DFT results

Calculations on cubic perovskite AlYO₃ with DFT (r2SCAN) yield a direction-averaged hole mass m_h (harmonic mean) of 0.757 m_0.
With PBEsol+U, we obtain for Ba3Ti2SnO9 in Cmmm (at 2.5 GPa) a direction-averaged hole mass m_h (harmonic mean) of 1.129 m_0.
Calculations on trigonal Y₂O₂Se in P3̄m1 (+2% [0001] uniaxial strain, lateral dimensions fixed) with LAK yield a direction-averaged hole mass m_h (harmonic mean) of 0.711 m_0, an energy relative to the unstrained structure of 4.100 meV per atom and an axial stress under uniaxial loading (tensile positive) of 3.849 GPa.
With DFT (PBE), we obtain for orthorhombic GaAlAsP in Pmm2 (under biaxial strain of +2.4% in the (010) plane) a direction-averaged hole mass m_h (harmonic mean) of 0.191 m_0, an energy relative to the unstrained structure of 11.81 meV per atom and a mean in-plane stress σ_∥ (positive = tensile) of 3.540 GPa.
With DFT (PBEsol), we obtain for trigonal AlGa₇P₈ in P3m1 ((0001) biaxial strain, ε_∥ = -3%, ε_⊥ = 0) a direction-averaged hole mass m_h (harmonic mean) of 0.300 m_0, an energy relative to the unstrained structure of 26.72 meV per atom and a mean in-plane stress σ_∥ (positive = tensile) of -7.359 GPa.
With DFT (PBEsol), we obtain for orthorhombic Al₂GaInSb₄ in Pmm2 (under an applied pressure of 3 GPa) a direction-averaged hole mass m_h (harmonic mean) of 0.125 m_0.
Calculations on orthorhombic AlSr₃As₃ in Cmce (-4.5% [100] uniaxial strain, lateral dimensions fixed) with DFT (r2SCAN) yield a direction-averaged hole mass m_h (harmonic mean) of 0.506 m_0, an energy relative to the unstrained structure of 18.26 meV per atom and an axial stress under uniaxial loading (tensile positive) of -4.743 GPa.
Calculations on rhombohedral Sn₂CdMgO₆ in R3 (under biaxial strain of -2% in the (0001) plane) with DFT (PBE) yield a direction-averaged hole mass m_h (harmonic mean) of 2.066 m_0 and a mean in-plane stress σ_∥ (positive = tensile) of -6.617 GPa.
With DFT (PBEsol), we obtain for tetragonal SrSnO3 in I4/mcm (+0.75% uniaxial strain along [001]) (remark: doubtful) a direction-averaged hole mass m_h (harmonic mean) of 2.012 m_0.
With DFT (r2SCAN), we obtain for monoclinic SnCdO₂ in P2₁/m a direction-averaged hole mass m_h (harmonic mean) of 0.876 m_0.
With rSCAN, we obtain for TiO2 in Fm-3m (on the lattice of HfO2) a direction-averaged hole mass m_h (harmonic mean) of 0.574 m_0. Measurements on unstrained TiO2 (anatase, I41/amd) find a hole mass of 0.8 m_e (298 K).
Calculations on orthorhombic BiSbO₄ in Cmmm (under biaxial strain of -0.8% in the (001) plane) with DFT (LDA) yield a direction-averaged hole mass m_h (harmonic mean) of 0.677 m_0, an energy relative to the unstrained structure of 1.443 meV per atom and a mean in-plane stress σ_∥ (positive = tensile) of -2.046 GPa.
Calculations on HfTi2VO8 in Pm with BLYP (remark: doubtful: the gap is so narrow that the bands may be inverted) yield a direction-averaged hole mass m_h (harmonic mean) of 3.800 m_0.
Calculations on hexagonal GaInN₂ in P6₃mc (under an applied pressure of 6 GPa) with DFT (PBE) (remark: doubtful: the gap is so narrow that the bands may be inverted) yield a direction-averaged hole mass m_h (harmonic mean) of 0.723 m_0.
Calculations on orthorhombic ZnSiO₃ in Imm2 (under biaxial strain of -1% in the (010) plane) with PBEsol+D3 yield a direction-averaged hole mass m_h (harmonic mean) of 0.984 m_0.
With DFT (LDA), we obtain for SnZnTe2 in R3m a direction-averaged hole mass m_h (harmonic mean) of 0.264 m_0.